Formula, Space group, System, Theory, Remark, Result
Sn2InIr, Cmcm, -, DFT-r2SCAN, -, field gradient Vzz (Ir) -3.73 ×10²¹ V/m²; field gradient's asymmetry (Ir) 0.80; quadrupole coupling size (Ir) 73.7 MHz; highest NQR line (Ir) 40.6 MHz
BiIrMg3, Pmma, 193Ir Mössbauer spectroscopy, DFT-r2SCAN, -, quadrupole splitting (Ir) -4.09 mm/s; field gradient Vzz (Ir) -25.8 ×10²¹ V/m²; field gradient's asymmetry (Ir) 0.40
FeFrSe2, C2/c, -, r2SCAN with spin–orbit coupling, -, "orbital moments (spins along b, Fe) 0.067 μB; orbital moments (spins along [1 0 0.96], Fe) 0.071 μB"
AlCo6Sc5, Cmmm, -, DFT-r2SCAN, -, magnon bandwidth 487 meV; fastest magnon speed 110 km/s; slowest magnon speed 49 km/s
vertical PdS2/PtSeTe heterostructure of monolayers, -, -, r2SCAN+rVV10, -, binding energy 17.73 meV/Å²; interface dipole 0.075 eV
C16H12BrN3S, P-1, -, r2SCAN+rVV10 shifted to the HSE06 gap, -, direct absorption at 589 nm 23 per μm
VCa2O4Cl, Pbcm, "Cl_O, on the 8e position, fractional coordinates 0.46, 0.23, 0.62", r2SCAN with HSE06 band edges, further charges may be stable, classical barrier to nonradiative capture (hole capture at charge 0) 0.89 eV
AuRhTi2, P4/mmm, -, DFT-r2SCAN, -, field gradient Vzz (Au) -6.58 ×10²¹ V/m²; field gradient's asymmetry (Au) 0.00; quadrupole coupling size (Au) 87.1 MHz; highest NQR line (Au) 43.5 MHz
Ti2FeNiSb2, R3m, electrons, HSE06 with spin–orbit coupling, -, Seebeck coefficient at 600 K (doping 1e+18 per cm³) -816 μV/K; Seebeck coefficient at 600 K (doping 1e+19 per cm³) -618 μV/K; Seebeck coefficient at 600 K (doping 1e+20 per cm³) -420 μV/K; Seebeck coefficient at 600 K (doping 1e+21 per cm³) -225 μV/K
SnIrY2, P4/mmm, -, DFT-r2SCAN, -, field gradient Vzz (Ir) 8.51 ×10²¹ V/m²; field gradient's asymmetry (Ir) 0.00; quadrupole coupling size (Ir) 168 MHz; highest NQR line (Ir) 83.9 MHz
AuPdCs2Br6, I4/mmm, -, r2SCAN+rVV10, -, field gradient Vzz (Au) 3.35 ×10²¹ V/m²; field gradient's asymmetry (Au) 0.00
Al2Ir2NiCoTi2, P-4m2, -, r2SCAN with spin–orbit coupling, -, magnetic anisotropy constant -0.70 MJ/m³; magnetic anisotropy energy -0.47 meV per magnetic atom